Simulation summary

SeO<sub>2</sub> (space group Cc) / r2SCAN+rVV10 shifted to the HSE06 gap / n (λ = 589 nm, E at 28° to c) 1.88 / refractive index at 589 nm for light polarized at 56° to a 2.05 / refractive index n along [010] at λ = 589 nm 2.06 [expt.: SeO2 (P42/mbc): refractive index = 1.76 (at 589 nm, in the basal plane)]
Ni<sub>14</sub>SiP (space group P4/mmm) / r²SCAN / formation enthalpy -0.14 eV per atom